Simulation summary

MgAl10O16 (Cm), temperature: 300 / Boltzmann equation in r²SCAN / directionally averaged lattice thermal conductivity κL at 300 K from the r2SCAN phonon BTE 22.91 W/m·K / lattice thermal conductivity along the least conductive direction at 300 K (BTE, r2SCAN) 18.69 W/m·K / anisotropy factor κ_lat(max)/κ_lat(min) at T = 300 K from the BTE with the r2SCAN meta-GGA 1.37 / mode-averaged phonon linewidth normalized by frequency at 300 K with the r2SCAN meta-GGA 0.8 % / relative coherence contribution to the lattice thermal conductivity at 300 K (BTE, r2SCAN) 3.32 %
Ga3Pt4La2 (Cmce, orthorhombic) / r²SCAN / shear elastic modulus 30 GPa / Young's modulus E 83 GPa
ZnAlAsSe (R3m) / ensemble Monte Carlo (on r²SCAN's valleys corrected by HSE06) / average electron velocity over the first 50 nm at 100 kV/cm 2.95 10⁷ cm/s / electron drift velocity under an applied field of 100 kV/cm 1.08 10⁷ cm/s
SiSeS (P21/c, monoclinic) / HSE06 / calculated smallest valence-to-conduction band separation at the same k-point 3.77 eV
CuGeAsTe (Pca21, orthorhombic) / HSE06 / calculated smallest valence-to-conduction band separation at the same k-point 0.37 eV
ScVNi2Sn2 (R3m) / HSE06 / calculated bandgap 0.6 eV
Al3Ni3Er5Ge4 (Pmmn, orthorhombic) / r²SCAN / spectral bandwidth of optical hyperbolicity 0.00 eV / CIE 1976 a,b chroma 3 / color coordinate L* 76 / CIELAB a* 3 / CIELAB yellow-blue coordinate b* 2 / lowest plasma energy ħω_p over all polarisations 1.20 eV
InMg2Sr3 (P-3m1, trigonal), start: r²SCAN / G0W0@r²SCAN / G0W0 quasiparticle weight at the Fermi level (r2SCAN starting point) 0.68 / band narrowing at EF from r2SCAN to G0W0 4 % / width of the occupied bands in r²SCAN-based single-shot GW 4.27 eV
MnTa2B2 (P4/mbm, tetragonal) / r²SCAN+DMFT at 600 K with a fixed double counting / daylight transmittance of a 10 nm film of the metal from dynamical mean-field theory 19 % / paramagnetic gap from the DMFT optics calculation 0.0 eV / DMFT optical conductivity integrated up to 0.5 eV, normalized to the band-structure value 94 % / DMFT absorption coefficient at 5000 nm 32.9 per μm / DMFT-calculated reflectivity R at λ = 5000 nm 89 % / α_sol (flat surface, DMFT) 44 %
h-BN (P63/mmc) / r²SCAN+rVV10 / ΔEf -1.4 eV/atom [experiment: formation enthalpy -254.4 kJ/mol, or -1.318 eV/atom (hexagonal, 298 K)]
Pd2IrBa6 (Pnnm, orthorhombic) / r²SCAN / ΔEf -0.4 eV/atom
Y4O4S3 (Amm2) / DD-r²SCANH with spin-orbit coupling / DD-r2SCANH minimum direct gap minus fundamental gap 0.00 eV